Computed values

orthorhombic Hf$_2$Mo (space group #63), +2% uniaxial strain along [010], other dimensions held; DFT-r2SCAN; mean distance to the nearest neighbour 2.747 Å; shortest distance from Mo to its first shell of neighbours 2.726 Å; longest distance from Mo to its first shell of neighbours 2.989 Å